Formula, Space group, Functional, Density [g/cm³], Energy above competing phases [meV/atom], Cohesive energy [eV/atom], States at Fermi level [per eV per atom]
Ni3ZnB2, C2/m, GGA-PBE, 7.68, -25, 4.93, 0.34